Simulation summary

amorphous InGaZnO4 of low density (5.53 g/cm³), In atom (bonded to 6 O; 3.40 Å from the defect) at interstitial H (charge -1; as H on metal; nearest metals In at 1.8 Å, In at 2.0 Å, In at 3.3 Å, Zn at 3.4 Å and Ga at 3.4 Å) by HSE06 on r2SCAN geometries (remark: such values missed their lab check, which had only other elements; a learned potential made the glass; usually not the lowest form at this charge; the sign means little, as η is near 1) → ¹¹⁵In quadrupole coupling C_Q (eQV_zz/h) 209 MHz